Calculated properties

Ca2BN2H in Pnma, (001) surface, ending in Ca over N, from the bulk band edges / HSE06 / conduction band minimum below the vacuum level 1.32 eV